Computed values

Within r2SCAN+U, Ca₂TaMoO₆ (space group C2/m) is found to have an energy separation to the next valence band of the same spin of 0.12 eV.